Calculated properties

r²SCAN+rVV10 gives the reaction Ta(NMe2)5 → Ta(NMe2)4* + NMe2* (with one of the surface's OH pulled off it and onto the Ta, so that the unit has no bond to the surface; Ta(NMe2)5 = pentakis(dimethylamido)tantalum) on a-HfO2 (6.7 OH/nm²) (1.19 nm² cell) (remark: one patch of a glass that a learned potential made) a Bader charge of the reacting Hf atom at the transition state of 2.71 e, a Bader charge of the reacting O atom at the transition state of -1.31 e, a Bader charge of the reacting Ta atom at the transition state of 2.68 e and a Bader charge of the reacting N atom at the transition state of -1.20 e.